DFT results

HoSeBr in #59, Br antisite on the Se site (Br(Se)) by a hydrogen-like model (on r²SCAN+rVV10's band mass) (remark: a hydrogen-like estimate; 4f levels left out) → defect's donor level by DD-RSH-CAM, below the conduction-band bottom 0.08 eV, defect's deepest level by DD-RSH-CAM, from the nearer band edge 0.08 eV
BaAuSn₃ in #107, neutral Au vacancy (V(Au)) by r2SCAN meta-GGA → change of the net moment by a vacancy 0.00 μB
Pb7ZrSn8Te16 in C2/m, (010) surface by r²SCAN+rVV10 → surface energy 0.45 J/m2
fcc scandium(II) hydride by r2SCAN meta-GGA → density 2.89 g/cm³, cohesive energy 3.65 eV/atom, states at Fermi level 0.224 per eV per atom; vs observed: density = 2.851 g/cm³ (CaF2 type, 298 K)
Pb₄Sn₁₁MoTe₁₆ in #139 by HSE06 hybrid DFT → calculated band gap 0.00 eV
Ag₂ZrTeO₆ in #146 by HSE06 hybrid DFT → volume 14.2 Å³/atom
Au₈VO₄(AsO₄)₇ in #5 by r2SCAN meta-GGA → formation energy -0.88 eV/atom
ε-dititanium nitride by r²SCAN+rVV10 → bulk modulus 220 GPa
Sc₁₆Ge₁₅MoO₅₆ in #166 by r2SCAN meta-GGA → density 5.20 g/cm³, energy above competing phases 17 meV/atom, cohesive energy 6.03 eV/atom
K₂ZnGeTe₄ in #121 by the study of doping limits (r²SCAN+rVV10, against HSE06's band edges) → n-type doping limit below the conduction-band bottom -0.26 eV, p-type doping limit above the valence-band top 0.19 eV
low-temperature Ru₂Ge₃, Cl interstitial (Clᵢ) by r2SCAN meta-GGA (remark: may include the filling of a band, for that concentration alone, with the framework broken) → binding energy of one added Cl atom -4.50 eV
LaO(O₂) in #63 by r²SCAN+rVV10 → volume 13.2 Å³/atom